According to DD-r²SCANH, rhombohedral ZnDyAsO (space group R3̄m) (remark: 4f levels left out) has a calculated band gap of 1.54 eV. At the HSE06 level, monoclinic TiFe₁₅CdGe₇O₃₂ (space group Cm) shows a calculated band gap of 1.42 eV. At the G0W0 with spin-orbit coupling level, Li2ZnSiS4 (space group Pc) shows a calculated band gap of 5.52 eV. Experimentally, Li2ZnSiS4 (orthorhombic) has a band gap of 3.9 eV. At the HSE06 level, tetragonal ThPd₂Ac₄Te₈ (space group I4̄) shows a calculated band gap of 1.46 eV. At the G0W0 with spin-orbit coupling level, rhombohedral SeO₃ (selenium(VI) oxide) (space group R3̄c) shows a calculated band gap of 2.35 eV. According to r²SCAN+rVV10, tetragonal Ga₄Pt₃K (space group P4/mmm) has a calculated band gap of 0.00 eV. According to HSE06, monoclinic TiInTl₃GeO₁₀ (space group P2₁/m) has a calculated band gap of 1.50 eV. At the DD-r²SCANH with spin-orbit coupling level, monoclinic GaBeBr₃ (space group P2₁/c) shows a calculated band gap of 5.09 eV. According to r2SCAN, MnFeCoSi (space group F-43m) has a calculated band gap of 0.00 eV. At the HSEsol level, Ba23CdIn16P32 (space group P2) (no spin) shows a calculated band gap of 1.63 eV. According to HSE06, triclinic Na₃SbO (space group P1) has a calculated band gap of 1.73 eV. According to HSE06, Ge3SeS2 (space group C2/m) has a calculated band gap of 0.32 eV. At the HSE06 level, Tl4RhRu3O14 (space group R-3m) shows a calculated band gap of 0.00 eV. According to HSE06, monoclinic Ta₄CuY₂CsO₁₄ (space group P2₁/c) has a calculated band gap of 2.64 eV. At the r2SCAN level, hexagonal Au₃Cu₂Ti₄C₃ (space group P6₃/mmc) shows a calculated band gap of 0.00 eV. According to HSE06, orthorhombic Al₂ZnAs₂Te (space group Cmc2₁) has a calculated band gap of 2.34 eV.